We ran CHGNet 0.3.0 (machine-learned potential) on Sr2VMnO6 [P4/mmm] and found that its elastic constant C44 is 67.52 GPa, its Poisson's ratio (Hill average) is 0.301, its longitudinal speed of sound in a polycrystal is 6.312 km/s, its transverse speed of sound in a polycrystal is 3.365 km/s and its elastic Debye temperature is 489.6 K. We ran LAK on LiCuH2 [P4/mmm] and found that its volume is 8 Å³ per atom. We ran DFT-LDA on Mo7Ti [C2/m] (-2% uniaxial strain along [001]) and found that its density of states within about 0.2 eV of the Fermi level is 0.500 states/eV per atom and its uniaxial stress, positive in tension is -5.797 GPa. When FeCd2ClBr5 [P3m1] is calculated with rVV10, the density is 4.852 g/cm³, the mean distance to the nearest neighbour is 2.738 Å, the lattice constant a is 3.923 Å, the lattice constant c is 18.38 Å and the mean distance from the Cd site to its 6 nearest neighbours is 2.776 Å. When ordered Zn0.5Cd0.5In2Se4 [C2] (+1% uniaxial strain along [001], other dimensions held) is calculated with DFT (PBEsol), the hole mass (harmonic mean over directions) is 0.234 m_e, the energy relative to the unstrained cell is 0.408 meV/atom and the uniaxial stress, positive in tension is 0.588 GPa. When In8N7As [R3] is calculated with HSE06@PBE (remark: doubtful: the step to a band edge, which was taken from another method's bands, may not hold here), the calculated band gap is 0.2 eV. When ordered In0.25Ga0.25Al0.5N [P3m1] (+1% uniaxial strain along [0001]) is calculated with DFT (PBE), the lowest optical phonon at the zone centre (negative if imaginary) is 82.96 cm⁻¹. When AgCo [P-6m2] (-3.6% uniaxial strain along [1-100]) is calculated with DFT-LDA, the density of states within about 0.2 eV of the Fermi level is 1.292 states/eV per atom, the mean Fermi velocity is 2.725 10⁵ m/s, the spin polarisation near the Fermi level is -76.09 % and the largest spin moment on one atom is 1.665 μB.